Computed values

baddeleyite (ZrO2), point defect N_O, charge +2, spin 1/2, on the O site with 3 Zr at a mean 2.09 Å, about C1 symmetry, nucleus: Zr with 6 O at 2.06 to 2.27 Å and 1 N at 2.26 Å, 2.26 Å from the atom with the most spin | DD-PBE0 on HSE06 geometries (remark: the isotropic part is numerically unsure by about 3 MHz; the isotropic part lacks core polarization) | a_iso(⁹¹Zr): 8.45 MHz